hexagonal La2O3 (space group P-3m1), Al on La's site next to N on O's site, charge 0, spin 1/2, on the O site with 6 La at a mean 2.73 Å, about Cs symmetry, nucleus: La with 6 O at 2.39 to 2.74 Å and 1 N at 2.43 Å, 2.43 Å from the atom with the most spin / HSE06 (remark: this charge is never the stable one; the isotropic part lacks core polarization) / ¹³⁹La A-tensor principal component (smallest in magnitude): 202 MHz / middle eigenvalue of the ¹³⁹La hyperfine interaction tensor (ordered by absolute value): 203 MHz / principal ¹³⁹La hyperfine coupling of largest magnitude: 387 MHz
monoclinic ZrO2 (space group P21/c), La on Zr's site next to Sc on Zr's site, charge -1, spin 1/2, about C1 symmetry, nucleus: La with 7 O at 2.25 to 2.48 Å, part of the defect, 2.37 Å from the atom with the most spin / HSE06 (remark: this charge is never the stable one; the isotropic part lacks core polarization) / ¹³⁹La A-tensor principal component (smallest in magnitude): 95.7 MHz / middle eigenvalue of the ¹³⁹La hyperfine interaction tensor (ordered by absolute value): 96.4 MHz / principal ¹³⁹La hyperfine coupling of largest magnitude: 200 MHz
zircon-type ZrSiO4, H_i-La_Zr complex, charge +2, spin 1, about C1 symmetry, nucleus: La with 8 O at 2.32 to 2.48 Å and 1 H at 2.67 Å, part of the defect, 4.73 Å from the atom with the most spin / HSE06 (remark: the defect's images may have set the spin's place; the isotropic part lacks core polarization) / ¹³⁹La A-tensor principal component (smallest in magnitude): 9.82 MHz / middle eigenvalue of the ¹³⁹La hyperfine interaction tensor (ordered by absolute value): 17.4 MHz / principal ¹³⁹La hyperfine coupling of largest magnitude: 36.9 MHz